Calculated properties

r2SCAN meta-GGA run on Fe₂Al₃Si₃ (space group P2₁/c, #14), (010) slab, NSP calculation finished: specific surface energy = 1.5 J/m^2
r2SCAN meta-GGA run on Dy₂Cu₃Ga (space group Cm, #8), (312̄) slab finished: specific surface energy = 1.3 J/m^2